The (100) surface plane of actinium oxychloride (AcOCl) in P4/nmm (6.3-Å-thick slab) was studied in HSE06, where its average nearest-neighbor distance ⟨dNN⟩ equals 2.630 angstrom, its film thickness (nucleus to nucleus) equals 4.211 angstrom and its shortest interatomic distance equals 2.355 angstrom.

Au₉Sn (100) in C2/m (14.0-Å-thick slab) was studied in LDA, where its workfunction equals 5.06 eV.

Within r²SCAN+rVV10, Cd2Sn4Se5S in Cmmm is found to have a density of states within about 0.4 eV of the Fermi energy of 0.087 states/eV per atom and a CdSn₂S₃–CdSn₂Se₃ mixing energy (I4/mmm endmembers as reference) of 3.401 meV per atom.

Within HSE06, a Li_Pd center in Sr₂Pd in I4/mmm (1 out of 9) (remark: doubtful: it includes the strain energy of another functional's geometry) is found to have a substitution energy of 1.61 eV.

Within GGA-PBEsol, a v_O× center (next to 4 Sc) in YSc₂O₄ in Cmcm (42-atom host supercell, chemical potentials taken from the elemental phases) is found to have an E_form of 6.29 eV.

Within r²SCAN, Lu₄Te₃O₄ in C2/m is found to have a calculated bandgap energy of 0.51 eV.

NiAlS₂ (110) in I-42d (7.3-Å-thick slab) was studied in mBEEF, where its magnetic moment equals 0.25 Bohr magnetons per atom.

Within r²SCAN, RbNaCd₂Bi₂ in P4mm is found to have a bulk modulus B of 17 GPa.

Within PBEsol+SOC, FeCo₄ (0001) in R-3m (4.0-Å-thick slab) is found to have a magnetic moment of 1.98 Bohr magnetons per atom.

Within HSE06, the (110) surface of PdNiCu in I4mm (3.7 Å film) (remark: doubtful: the cells may be in different spin or electronic states, so their differences needn't come from the stated change) is found to have a workfunction of 4.73 eV.

BaSrCdPBi in Cmc2₁ was studied in r²SCAN, where its direction-averaged hole mass mh (harmonic mean) equals 0.268 m0.

A S_P center (site 2 of 2) in Ga₂NP in P1 (1 out of 8) was studied in MACE-MPA-0 (machine-learned potential), where its substitution energy equals -0.55 eV.